Calculated properties

crystal & symmetry & method & remark & energy of mixing from InP and GaP in the Fm-3m structure [meV/atom] \\
\hline
ordered In₀.₂₅Ga₀.₇₅P & Pm3̄m & GFN1-xTB (tight binding) & doubtful: the cell and its end members may not have kept one structure & -107.6 \\